Calculations on K3RbBr4F4 (space group #38) with optB88-vdW yield a ΔH_f of -2.24 eV per atom. With r²SCAN+D3(BJ), we obtain for ZnLaAsO (space group #166) a ΔH_f of -2.08 eV per atom.